cubic Li₃N [Pm3̄m, cubic] | r²SCAN | E_form: -0.48 eV per atom [lab value: Li3N (P6/mmm): formation enthalpy = -164.6 kJ/mol (298 K)]